Calculated properties

formula	space group	case	functional	density of states within about 0.4 eV of the Fermi level [states/eV per atom]	spin polarisation near the Fermi level [%]	net spin moment of the cell [μB]	largest spin moment on one atom [μB]
CaCuO2	P4/mmm, no. 123	Fe substituting for Ca (Fe_Ca), 1 in 8	GGA-PBEsol	0.242	-11.50	4.616	3.818